DFT results

| Compound | Symmetry | Case | experiment | Theory | Remark | ΔE$_f$ [eV atom⁻¹] |
|---|---|---|---|---|---|---|
| Al1 Ga3 In4 S3 Se5 | Pm | - | - | PET-OMAD-S+D3(BJ) (machine-learned potential) | - | -0.5 |
| Hf1 S2 Se2 Ti1 | Cm | two-dimensional structure, 1L | - | PBE+D3(BJ) | - | -1.3 |
| Cl2 Cs1 I1 Sn1 | P4/mmm | - | - | DFT (r2SCAN) | - | -1.5 |
| N2 Zr3 | R$\bar{3}$c | - | - | DFT-PBE | - | -1.4 |
| Pb3 Se2 Te1 | C2/c | - | - | DFT-PBEsol | - | -0.5 |
| bismuth sulfide | R$\bar{3}$m | two-dimensional structure, 1L | - | PBE+D3(BJ) | - | -0.4 |
| HfTiSi2 | Pmc21 | - | - | DFT-PBEsol | - | -0.9 |
| Pd1 Pt1 Si4 | R$\bar{3}$m | - | - | PET-OMat-S (machine-learned potential) | - | -0.2 |
| Ga3AlN4 | Cm | - | - | SevenNet-l3i5+D3(BJ) (machine-learned potential) | - | -0.8 |
| Ga2 Se1 Te1 | P3m1 | two-dimensional structure, 1L | - | DFT (LDA) | - | -0.4 |
| NbWS4 | Pmma | sheet, 1 layer | - | PBE+D3(BJ) | - | -1.0 |
| vanadium disulfide | P$\bar{3}$m1 | - | - | PBE+D3(BJ) | - | -1.0 |
| Cd2 S2 Se1 Zn1 | I$\bar{4}$m2 | - | - | PET-OMat-S (machine-learned potential) | - | -0.7 |
| Mo1 Ni4 Re1 | C2/m | - | - | DFT-PBE | - | -0.1 |
| TiNiGe2 | Pmn21 | - | - | DFT-PBE | doubtful: it includes the strain energy of another functional's geometry | -0.3 |
| MgCd2Pb3O6 | Imm2 | - | - | rVV10 | - | -1.3 |
| gallium(II) sulfide | R3m | - | GaS (hexagonal, P63/mmc): formation enthalpy -209.2 kJ/mol (298 K) | PET-MAD-S 1.6+D3(BJ) (machine-learned potential) | - | -0.8 |
| Pt1 S2 Se2 Zr1 | Pm | - | - | optB88-vdW | doubtful: it includes the strain energy of another functional's geometry | -0.9 |
| Ge1 O6 Si2 | C222 | - | - | DFT-PBEsol | - | -2.5 |
| Cu3Al | Pmmn | - | Cu3Al (phase not stated): formation enthalpy -16.8 kcal/mol (298 K) | DFT-PBE | - | -0.2 |
| Na2LiTe3 | Cmcm | - | - | PET-MAD-S 1.6 (machine-learned potential) | - | -0.8 |
| Hg1 Y2 Zn1 | Fm$\bar{3}$m | - | - | DFT (LDA) | doubtful: it includes the strain energy of another functional's geometry | -0.5 |
| I2 Pd5 Sc1 | I4/mmm | - | - | PET-OMAD-S (machine-learned potential) | doubtful: it includes the strain energy of another functional's geometry | -0.6 |
| Co1 Fe2 Mn1 | P4mm | - | - | PET-OMat-S (machine-learned potential) | - | 0.0 |